With DFT (PBEsol), we obtain for cubic double perovskite Ba₂CdOsO₆ (at p = 3 GPa) a net spin moment of 0.20 Bohr magnetons per atom.
With DFT (PBEsol), we obtain for CdSnHg2Se4 [Pmmm] (-1.5% biaxial strain in the (001) plane) an atomic volume of 23.1 Å3/atom.